Computed values

We ran PET-OMAD-S (machine-learned potential) on orthorhombic Zr<sub>3</sub>MoSi<sub>2</sub>Ge<sub>2</sub> in #25 and found that its heat of formation is -0.49 eV/atom.

When tetragonal MgZn<sub>2</sub>SSe<sub>2</sub> in #119 is calculated with PBEsol+D3, the heat of formation is -0.84 eV/atom.

When orthorhombic Ag<sub>2</sub>ZnSiSe<sub>4</sub> in #31 is calculated with PET-OMat-S+D3(BJ) (machine-learned potential), the heat of formation is -0.32 eV/atom.

When orthorhombic V<sub>3</sub>Al in #65 is calculated with HSE06 hybrid DFT (remark: doubtful: it includes the strain energy of another functional's geometry), the heat of formation is -0.14 eV/atom.

We ran AM05 on Sb4TeSe5 in Cm (remark: doubtful: it includes the strain energy of another functional's geometry) and found that its heat of formation is -0.24 eV/atom.

We ran r2SCAN+rVV10 on ZnGeS2 in P3m1 and found that its heat of formation is -0.58 eV/atom.

We ran DFT (PBEsol) on orthorhombic GaB<sub>2</sub>Sb<sub>3</sub> in #44 and found that its heat of formation is 0.29 eV/atom.

We ran MACE-MPA-0 (machine-learned potential) on orthorhombic Hf<sub>2</sub>Ta<sub>2</sub>CN<sub>3</sub> in #65 and found that its heat of formation is -1.26 eV/atom.

When rhombohedral In<sub>4</sub>AlN<sub>4</sub>Sb in #160 is calculated with DFT (PBEsol), the heat of formation is -0.15 eV/atom.

We ran HSE06 hybrid DFT on Ti3TaN in Pm-3m (remark: doubtful: it includes the strain energy of another functional's geometry) and found that its heat of formation is -0.82 eV/atom.

We ran DFT (PBEsol) on MgS in F-43m and found that its heat of formation is -1.42 eV/atom. Experimentally, MgS (Fm-3m) has a formation enthalpy of -346 kJ/mol (298.15 K).

We ran r2SCAN meta-GGA on rhombohedral VB<sub>2</sub> in #166 and found that its heat of formation is -0.68 eV/atom. Experiment gives VB2 (P6/mmm) a formation enthalpy of -0.704 eV/atom (298 K).

When θ-Al<sub>2</sub>Cu in #140 is calculated with TM, the heat of formation is -0.14 eV/atom. Experimentally, it has a formation enthalpy of -9.75 kcal/mol (298 K).

When tetragonal MgPt<sub>2</sub>Ga in #123 is calculated with DFT (PBEsol), the heat of formation is -0.77 eV/atom.

We ran DFT (PBEsol) on rhombohedral Y<sub>2</sub>PtAl<sub>3</sub> in #166 and found that its heat of formation is -0.82 eV/atom.

When monoclinic ZrSn<sub>2</sub>S<sub>6</sub> in #12 is calculated with optB86b-vdW (remark: doubtful: it includes the strain energy of another functional's geometry), the heat of formation is -0.90 eV/atom.

We ran r2SCAN+SOC on orthorhombic Ga<sub>5</sub>N<sub>4</sub>As in #44 (remark: doubtful: it includes the strain energy of another functional's geometry) and found that its heat of formation is -0.41 eV/atom.

We ran vdW-DF3-opt2 on InAl4N2P3 in R3m and found that its heat of formation is -0.57 eV/atom.

We ran HSE06 hybrid DFT on tetragonal CaMn<sub>2</sub>Si<sub>2</sub>N in #139 (remark: not the ground state; doubtful) and found that its heat of formation is -0.26 eV/atom.

When orthorhombic Mg<sub>2</sub>CdZnSe<sub>4</sub> in #38 is calculated with AM05, the heat of formation is -0.89 eV/atom.

We ran r2SCAN meta-GGA on rhombohedral SbAsN<sub>6</sub> in #146 and found that its heat of formation is 1.14 eV/atom.

We ran LDA+SOC on double perovskite Rb<sub>2</sub>NaInF<sub>6</sub> and found that its heat of formation is -2.94 eV/atom.

When monoclinic CdTa<sub>2</sub>O<sub>6</sub> in #12 is calculated with MACE-MPA-0 (machine-learned potential), the heat of formation is -2.65 eV/atom.

When ZrCuGe in P4/nmm is calculated with SevenNet-l3i5 (machine-learned potential), the heat of formation is -0.60 eV/atom.

We ran LAK on FePdPt2 in P4/mmm (remark: doubtful: it includes the strain energy of another functional's geometry) and found that its heat of formation is -0.26 eV/atom.

We ran DFT-LDA on hexagonal Fe<sub>3</sub>GaPb<sub>2</sub> in #191 (remark: doubtful: it includes the strain energy of another functional's geometry) and found that its heat of formation is 0.25 eV/atom.

When rhombohedral Pt<sub>4</sub>Cd in #166 is calculated with OFR2, the heat of formation is -0.07 eV/atom.

When monoclinic Cs<sub>2</sub>SnCd<sub>2</sub>Te<sub>4</sub> in #12 is calculated with HSE06 hybrid DFT, the heat of formation is -0.77 eV/atom.

When WNi in Cmcm is calculated with PET-OMat-S (machine-learned potential), the heat of formation is 0.02 eV/atom.

We ran DFT-LDA on tetragonal Na<sub>2</sub>RuO<sub>2</sub>Cl<sub>4</sub> in #139 and found that its heat of formation is -1.32 eV/atom.

We ran MACE-MPA-0 (machine-learned potential) on tetragonal LaFeIrSi<sub>2</sub> in #119 and found that its heat of formation is -0.85 eV/atom.

When Ta4SbC2As in P-6m2 is calculated with HSE06 hybrid DFT, the heat of formation is -0.58 eV/atom.